Computed values

1. bare Mo(110), WF6 adsorbed, 1.12 nm² cell: transition-state theory on r2SCAN+rVV10 (remark: the adsorbed molecule has a nearly broken bond) Arrhenius activation energy of molecular desorption at 250 °C 2.77 eV, log10(ν_des / s⁻¹) for desorption of the intact molecule at 250 °C 16.6, common logarithm of k_des in s⁻¹ for the molecularly adsorbed species leaving intact at 150 °C -16.5, common logarithm of k_des in s⁻¹ for the molecularly adsorbed species leaving intact at 250 °C -10.2, common logarithm of k_des in s⁻¹ for the molecularly adsorbed species leaving intact at 350 °C -5.9, common logarithm of k_des in s⁻¹ for the molecularly adsorbed species leaving intact at 450 °C -2.8